DFT results

With DFT-r2SCAN, we obtain for AlGa₃S₄Se₂ in Cm a density of 3.501 g/cm³, a mean distance to the nearest neighbour of 2.297 Å, a lattice constant a of 12.49 Å, a lattice constant b of 6.900 Å, a lattice constant c of 6.870 Å and a β of the conventional cell of 123.2 °.

With DFT-PBEsol, we obtain for a neutral native indium interstitial (Inᵢ) in SrPtIn₄ in P2₁/m (24-site supercell) a largest shift of a host atom of 0.810 Å.

With DFT-PBEsol, we obtain for the Ti₄GaS₈ (001) surface in F4̄3m (slab thickness = 9.8 Å) a surface energy of 0.28 J/m2.

With r²SCAN+SOC, we obtain for an aluminum substitutional on tin (Al(Sn)) in La₄Sn₃ in I4̄3d (1/12 substitution) a density of states within about 0.4 eV of the Fermi level of 0.564 states/eV per atom.

Calculations on a sheet of HfPt3Se8 with DFT-PBEsol yield a lattice constant a of 3.706 Å, a lattice constant b of 12.40 Å and a height between the outermost atoms of 3.183 Å.

Calculations on a phosphorus substitutional on sulfur (P(S)) (site 3 of 5) in a sheet of Hf₂Zr₂S₅Te₃ (1/15 substitution) with DFT-r2SCAN yield a work function of 5.59 eV.

With DFT-HSE06, we obtain for a gallium substitutional on iridium (Ga(Ir)) in calcium iridate (CaIrO₃) in P6₃22 (1/6 substitution) a substitution energy of -2.28 eV.

Calculations on Pd₆Zn₂B in Fm3̄m with DFT-HSE06 yield a density of states within about 0.2 eV of the Fermi level of 0.219 states/eV per atom.

Calculations on the WCr₂ (001) surface in I4/mmm (slab thickness = 8.8 Å) with DFT-PBEsol yield a net moment of 0.74 μB/atom.

Calculations on the Cu₄ZrS₄ (001) surface in I4̄2m (slab thickness = 10.7 Å) with DFT (LDA) yield an electron affinity of 4.77 eV.

Calculations on the (101) surface of La3V2N6 in I4/mmm (11.4 Å film) with DFT-r2SCAN yield a mean distance to the nearest neighbour of 2.050 Å, a distance between the film's outermost nuclei of 10.96 Å and a shortest distance between two atoms of 1.739 Å.

Calculations on In5As3PSb in P1 with BLYP (remark: doubtful: it includes the strain energy of another functional's geometry) yield an energy of mixing from In5As4Sb and In5P4Sb in the I-4 structure of 1.729 meV/atom.

Calculations on Na3Sr3As2Sb in P-62m with DFT-PBEsol yield an energy of formation of -0.85 eV/atom.

Calculations on Li substituting for Ag (5-fold site) in Ag2HPO4 in P3112 (1 in 6) with DFT-HSE06 (remark: doubtful: it includes the strain energy of another functional's geometry) yield a substitution energy of -3.37 eV.

With PET-OMat-S+D3(BJ) (machine-learned potential), we obtain for CsRbSb₂S₄ in C2 a bulk modulus of 16 GPa.

Calculations on the (110) surface of CrGeO4 in I41md (4.4 Å film) with BEEF-vdW yield a calculated band gap of 0.15 eV.